Calculated properties

| compound | case | functional | remark | E(separated products) − E(separated reactants) [eV] |
|---|---|---|---|---|
| a Si dangling bond (backed by two Si and one O) near the interface of SiO2 on Si(001) (model 3) | 0.7 Å into the Si from interface 2, total charge 0, reaction: Si• + HF → Si-F + H | HISS | one path at one site in one model; not checked against measurements | 0.21 |
| Al dangling bond bonded to three N, close to the interface of Si3N4 on polar Al0.25Ga0.75N faces | 0.7 Å into the Al0.25Ga0.75N from interface 1, the metal face, (0001), of Al0.25Ga0.75N against Si3N4, total charge 0, reaction: Al-H + HF → Al-F + H2 | DFT-r2SCAN | one path at one site in one model; not checked against measurements | -1.96 |